Calculated properties

| crystal | space group | system | method | remark | result |
|---|---|---|---|---|---|
| CaMgN2H2 | P3m1, No. 156 | - | r²SCAN | - | maximum thickness-extensional electromechanical coupling k_t² 19.9 %; highest longitudinal piezoelectric charge constant 79.1 pC/N; largest e33 over all crystal orientations 1.55 C/m2; largest transverse piezoelectric stress coefficient e31,f of a film clamped in plane 2.88 C/m2; maximum longitudinal piezoelectric voltage coefficient 292.3 mV m/N; max. harvester FoM e31,f²/ε 41.5 GPa |
| LaY2Si | P-3m1, No. 164 | - | r²SCAN | the magnetic order is undecided | highest magnetic moment on any atom 0.18 μB; volume magnetization μ0M 0.03 T; magnitude of the spin polarisation P at the Fermi energy 9 %; energy advantage of parallel spin alignment over the best alternative arrangement 2.8 meV per magnetic atom |
| NaLi5Sn2 | R-3m, No. 166 | - | r2SCAN, from the optical spectrum | - | free-carrier plasma frequency ωp 5.20 eV |
| TlIn(BO3)2 | R-3 | temperature: 300, carriers: electrons, doping: 19 | r²SCAN | - | μe (AMSET, 300 K, second-best axis) 40 cm²/(V s); relative contribution of polar optical phonons to electron scattering in the pure crystal at 300 K 96 %; μe (n = 10¹⁹ cm⁻³, 300 K, AMSET) 48 cm²/(V s); electrical conductivity σ calculated with AMSET for 10¹⁹ cm⁻³ electron doping at 300 K 77 S/cm; peak n-type ZT at 300 K with an assumed lattice thermal conductivity 0.09; electron deformation potential 9.2 eV |
| LiAuZn | P3m1, No. 156 | - | r²SCAN | - | heat of formation -0.41 eV/atom |
| Sr3ZnTa2O9 (strontium zinc tantalate) | P-3m1, No. 164 | - | DD-r2SCANH with spin-orbit coupling | - | theoretical VBM–CBM gap 5.89 eV |
| InGeSbO6 | P312 | temperature: 300, carriers: electrons, doping: 19 | r²SCAN | - | electron deformation potential 10.00 eV; electronic dielectric constant supplied to AMSET 4.0; static dielectric constant used in AMSET 11.4; effective PO phonon energy ħω_PO 60 meV; P-wave modulus M as provided to AMSET 302 GPa |
| Ca2AgTcO6 | P21/c | - | r²SCAN | - | theoretical VBM–CBM gap 0.52 eV |
| cubic perovskite cesium strontium chloride | - | - | r2SCAN, of the electrons alone | - | birefringence Δn 0.000; optical index n 1.575 |
| BaZnI | P-3m1, No. 164 | - | r2SCAN+rVV10 | - | photon-energy span of the optically clear window above the lowest-lying plasmon mode 0.00 eV; photon-energy span of the hyperbolic band 0.59 eV; C* value in CIELAB colour space 32; L* 61; a* (+ red, − green) 10; CIE b* 31 |
| Hg3PCl3 | P-3m1, No. 164 | - | HSE06 | - | theoretical Eg^dir 2.60 eV |
| BaSrNi2P2 | P-3m1 | - | r²SCAN | - | heat of formation -0.90 eV/atom |
| RbCdSbTe3 | Cmc21, No. 36 | - | r2SCAN+rVV10 | - | heat of formation -0.59 eV/atom |
| LiCuZrI6 | P3, No. 143 | - | HSE06 | - | theoretical Eg^dir 2.35 eV |
| KNa2Cu3P2 | R-3m | - | r²SCAN | - | mass per unit volume 3.60 g/cm³; signed distance to the hull of all other phases (positive above) -28 meV per atom; cohesion energy 3.12 eV/atom |
| ReIn3P2 | P-6m2, No. 187 | - | r2SCAN+rVV10 | - | magnetization M 0.00 Bohr magnetons per atom |
| PdGeS | P213, No. 198 | - | r²SCAN | - | mass per unit volume 6.77 g/cm³; signed distance to the hull of all other phases (positive above) 23 meV per atom; cohesion energy 4.11 eV/atom |
| KNaTeS2 | Cmc21 | - | HSE06 | - | theoretical VBM–CBM gap 1.44 eV |
| Zr5Sn3S | P63/mcm, No. 193 | - | r²SCAN | - | heat of formation -0.98 eV/atom |
| CaZnAl | Pnma, No. 62 | - | r²SCAN | - | fraction of incident solar radiation absorbed by a flat surface 39 %; plasmonic FOM (−Re ε/Im ε) at 350 nm 0.69; reflectance R at λ = 350 nm 59 %; visible light transmittance of a film 10 nm thick 20 %; absolute reflectance anisotropy between polarizations at 350 nm 12 points |
| RbAlSiTe4 | I222, No. 23 | - | r2SCAN+rVV10 | - | atomic volume 37.1 Å³ per atom |
| NaAlSi3 | I4mm, No. 107 | - | PBEsol | - | modulus of elasticity in shear 14 GPa; Young's modulus of elasticity 40 GPa |
| Sc3BN | I4mm, No. 107 | - | r²SCAN | - | atomic volume 15.6 Å³ per atom |
| BaRhBi3 | I4mm, No. 107 | - | PBE | - | mass per unit volume 9.31 g/cm³; signed distance to the hull of all other phases (positive above) 39 meV per atom; cohesion energy 3.48 eV/atom; D(EF) 0.83 per eV per atom |
| PbLa2SeS3 | Pnma, No. 62 | - | PBEsol | - | heat of formation -1.70 eV/atom |
| SrPtTl2 | Cmcm, No. 63 | - | anisotropic Eliashberg theory in PBEsol | - | Tc (aniso. Eliashberg) 0.6 K |
| NaTl3Th2Te6 | C2/m | - | HSE06 | - | theoretical VBM–CBM gap 1.57 eV |
| BaPb | Cmcm, No. 63 | - | r²SCAN | - | atomic volume 41.8 Å³ per atom |
| LiBF4 (lithium fluoroborate) | Pnma, No. 62 | - | r²SCAN | - | electronic part of the relative permittivity (εel) 1.81; minimum optical vibrational frequency -102 1/cm; highest optical phonon frequency for q → 0 including the nonanalytic term 1191 1/cm |
| LiRhSeS | P-3m1, No. 164 | - | r2SCANh | - | heat of formation -0.98 eV/atom |
| Sc2MgGaC | P4/mmm, No. 123 | - | r²SCAN | - | theoretical VBM–CBM gap 0.00 eV |
| BaAlSiH | P3m1 | - | r²SCAN | - | theoretical VBM–CBM gap 0.97 eV |